Within the study of doping limits (r2SCAN, against HSE06's band edges), Cd4BeTe5 (space group I-4) is found to have an n-type doping limit below the CBM of 0.088 eV and a p-type pinning energy relative to the VBM of -0.35 eV.

BaCuTeF (space group P4/nmm) was studied in the study of doping limits (r2SCAN, against HSE06's band edges), where its n-type doping limit below the CBM equals 1.42 eV, its p-type pinning energy relative to the VBM equals -0.77 eV and its min(n-type doping limit below CBM, p-type doping limit above VBM) equals -0.77 eV.

calcium metavanadate (space group #12) was studied in the study of doping limits (r2SCAN, against HSE06's band edges), where its n-type doping limit below the CBM equals 0.44 eV, its p-type pinning energy relative to the VBM equals 1.96 eV and its min(n-type doping limit below CBM, p-type doping limit above VBM) equals 0.44 eV.

AlGa2AsTe3 (space group #8) was studied in the study of doping limits (r2SCAN+rVV10, against HSE06's band edges), where its n-type doping limit below the CBM equals 0.232 eV.

Within the study of doping limits (r2SCAN, against HSE06's band edges), Cu2BaTe2 (space group #62) is found to have an n-type doping limit below the CBM of 1.09 eV and a p-type pinning energy relative to the VBM of -0.56 eV.

stannite-type CdCu2SiTe4 was studied in the study of doping limits (r2SCAN+rVV10, against HSE06's band edges), where its n-type doping limit below the CBM equals 0.765 eV and its p-type pinning energy relative to the VBM equals -0.08 eV.

Within the study of doping limits (r2SCAN, against HSE06's band edges), ZrNa2TeO6 (space group #148) is found to have an n-type doping limit below the CBM of 1.26 eV.

Sc2YN3 (space group #164) was studied in the study of doping limits (r2SCAN, against HSE06's band edges), where its n-type doping limit below the CBM equals -2.11 eV, its p-type pinning energy relative to the VBM equals 0.01 eV and its min(n-type doping limit below CBM, p-type doping limit above VBM) equals -2.11 eV.